Calculated properties

Q: What does LDA give for intermetallic CoGa₂Al₆(001) surface (space group Immm, orthorhombic) (t_film = 6.2 Å)?
A: The computed E_gap is 0.0 eV.

Q: What does HSE06 give for Ag₂PO₄(001) surface (space group Fddd, orthorhombic) (t_film = 11.8 Å)?
A: The computed E_gap is 0.0 eV.

Q: What does GW (G0W0 from PBE) give for InAlTe3 (space group Cmc21)?
A: The computed E_gap is 1.1 eV.

Q: What does PBEsol give for the hafnium niobium molybdenum nitride Hf₄NbMoN₆ (space group Amm2, orthorhombic)?
A: The computed E_gap is 0.0 eV.

Q: What does PBEsol give for SrMg2Ag2Sn2 (space group R-3m)?
A: The computed E_gap is 0.0 eV.

Q: What does MS0 give for the (010) surface of Ca3YHf2As6 (space group C2/m) (5.9 Å film)?
A: The computed E_gap is 0.0 eV.

Task: estimate the HSE06 result for the (110) surface of Ta3Pt4 (space group I4/mmm) (11.9 Å film).
Answer: computed E_gap 0.0 eV

Task: estimate the HSE06 result for intermetallic Rh₅CuAl₄(110) surface (space group P4/mmm, tetragonal) (t_film = 6.3 Å).
Answer: computed E_gap 0.0 eV

Q: What does HSE06 give for intermetallic NbAu₂Zn₃(101) surface (space group P4/mmm, tetragonal) (t_film = 11.1 Å)?
A: The computed E_gap is 0.0 eV.

Task: estimate the AM05 result for MgHfNi (space group P-62m).
Answer: computed E_gap 0.0 eV

Q: What does HSE06 give for the (001) surface of MnRhP (space group Pnma) (7.0 Å film)?
A: The computed E_gap is 0.0 eV.

Task: estimate the rVV10 result for a sheet of zirconium tin platinum selenide ZrSn₂PtSe₈ (space group C2, monoclinic) (1-layer).
Answer: computed E_gap 0.6 eV